Pd4Te [No. 43], (010) surface plane, 6.6 Å thick
functional: PET-OMat-S (machine-learned potential)
surface energy: 0.96 J/m²

YWC2 [No. 62]
functional: HSE06
density of states within about 0.4 eV of the Fermi level: 0.255 states/eV per atom

Ti3Pt3Ge2Si [Imm2], (100) surface, 4.2 Å film
functional: r²SCAN
ionization energy: 4.21 eV

ZrSnS3Se [Pmn21]
functional: HSE06+D3(BJ)
calculated widest gap near the Fermi level: 0.795 eV
calculated gap between filled and empty levels: 0.795 eV

MgGa5 [No. 12], (110) surface plane, 14.7 Å thick
functional: r²SCAN
density of states within about 0.2 eV of the Fermi level: 0.344 states/eV per atom

Tl2ZrBr6 [No. 148], 2D sheet, 3L
functional: r2SCAN+rVV10
cleavage energy: 0.27 J/m²

Sc4OsCl4 [No. 15]
functional: OFR2
remark: doubtful: it includes the strain energy of another functional's geometry
formation energy: -1.60 eV per atom

Sc3In2AlN6 [No. 10]
functional: HSE06
calculated widest gap near the Fermi level: 2.136 eV
calculated gap between filled and empty levels: 2.136 eV

V6WO12 [No. 148], (11-20) surface plane, 8.9 Å thick
functional: r²SCAN
electron affinity: 3.61 eV

V3SiC [No. 62], (001) surface plane, 16.7 Å thick
functional: vdW-DF3-opt2
remark: doubtful: it includes the strain energy of another functional's geometry
surface energy: 3.01 J/m²

NaLiZnSe2 [No. 12]
functional: PBEsol
formation energy: -0.96 eV per atom

Ir
functional: BLYP
density of states within about 0.4 eV of the Fermi level: 0.947 states/eV per atom

In5Ga2As7 [No. 119], neutral antisite gallium on the indium sublattice (site 1 of 3), 28-atom simulation cell
functional: SOGGA
calculated gap between filled and empty levels: 0.000 eV

EuHfS3 [No. 62]
functional: PET-OMat-S (machine-learned potential)
volume: 22.7 Å³ per atom

RuNiCuAl2 [No. 107], (110) surface plane, 4.2 Å thick
functional: PBEsol
density of states within about 0.2 eV of the Fermi level: 1.031 states/eV per atom

In2Se5 [No. 87]
functional: HSE06
calculated band gap: 2.02 eV